Compound, Symmetry, System, Method, Remark, Result
gas-phase reaction IrO2 → IrO + O, -, -, a collision-limit estimate on PBE0-D3(BJ) with Lindemann falloff, not checked against measurements; spin-orbit coupling is treated only roughly, "log10 of an upper bound on the rate constant in s⁻¹ (300 °C, in 100 Pa of N2) -38.0"
amorphous InGaZnO4 quenched at 3 K/ps, -, "In atom (bonded to 5 O at 2.06 to 2.20 Å), pristine, quenched model 3", r2SCAN with semicore states, "such values missed their lab check, which had only other elements; a learned potential made the glass", quadrupole coupling C_Q of ¹¹⁵In -276 MHz
gas-phase reaction e + B(GeH3)Cl2 → B(GeH3)Cl + Cl⁺ + 2e, -, -, r2SCAN-D4//ωB97X-D3(BJ), not checked against measurements, thermochemical threshold energy at 0 K 18.00 eV
"MeSH adsorbed on Si(100)-(2×1), with one H on each dimer atom", -, "coverage 0.85 × 10¹⁴ cm⁻², molecular state", r2SCAN+rVV10, -, shortest nonbonded distance from adsorbate S to surface H 2.90 Å; largest change in C-H bond length on adsorption 0.002 Å; largest change in S-H bond length on adsorption -0.001 Å; largest change in S-C bond length on adsorption 0.000 Å
single cobalt adatom on Ru(0001) whose surface layer is a quarter Si, -, -, PBEsol, not checked against measurements; the added element's arrangement is assumed, hopping diffusion barrier in the easiest direction 0.552 eV; barrier for exchange with a surface atom 0.605 eV
IrAl, Pm-3m, "interstitial O, under 1 bar each of H2O and H2, if no compound forms", r2SCAN, "not checked against measurements; the real crystal is probably full of vacancies, unlike this ideal one", log10 of the solubility in O atoms per host atom (100 °C) -47.3; log10 of the solubility in O atoms per host atom (400 °C) -26.9; log10 of the solubility in O atoms per host atom (800 °C) -17.3
beta-LuAlB4, -, r2SCAN-optimized geometry with lattice parameters c < a < b, HSE06, -, mean Fermi velocity 9.42 ×10⁵ m/s
non-crystalline SiO2 with 4.1 surface OH groups per square nanometer, -, "reaction O-H* + MoCl5 → O-MoCl4* + HCl at a full inhibitor layer of methanesulfonic acid (bound by MeSO3H + OH* → CH3SO3* + H2O; 3.4 per nm²), less one molecule per cell,, in-plane cell area 1.45 nm²", optB88-vdW//r2SCAN+rVV10, not checked against measurements; an unconfirmed saddle; one patch of a glass that a learned potential made; the slab has a lower form, "transition-state energy (relative to the separated reactants) 0.65 eV; activation barrier (from the adsorbed state) 1.69 eV; shift of the transition-state energy by the inhibitor (inhibited less uninhibited surface, each at its best site) 1.27 eV"
an adlayer of NH3 on Ni-terminated δ-Ni2Si(100) (axes b < a < c), -, 1.05 nm² cell, RPBE//rev-vdW-DF2, not checked against measurements; the program warned about an electronic state, mean adsorption energy per adsorbate (negative if bound) (7.6 per nm²) -0.11 eV
hydroxylated wz-ZnO(0001) with 5.6 bridging OH per nm², -, "reaction O-H* + Sn(OMe)4 → O-Sn(OMe)3* + MeOH (first ligand exchange), in-plane supercell area 1.08 nm²", rev-vdW-DF2//r2SCAN+rVV10, r2SCAN+rVV10 missed its lab check on barriers; other bonds change too; the polar slab has an unscreened field, "activation barrier (from the adsorbed state) 0.63 eV; overall barrier (largest rise from any state to a later one, desorption included) 1.16 eV"
hexagonal GaN, -, "cobalt substituting for gallium (Co(Ga)), charge 0, spin 2, about Cs symmetry, nucleus: Ga with 4 N at 1.94 to 1.95 Å, 3.18 Å from the atom with the most spin, mean of 2 alike, the higher in isotropic coupling's size of 2 such", DD-PBE0 on HSE06 geometries, -, quadrupole coupling eQVzz/h of ⁶⁹Ga -2.40 MHz; net spin on the atom (in its Voronoi cell) 0.011 electrons
Zr(NEtMe)4 adsorbed on bare Ir(111), -, "coverage 0.63 per nm², intact", vdW-DF2, -, shortest bond from adsorbate Zr to surface Ir 3.04 Å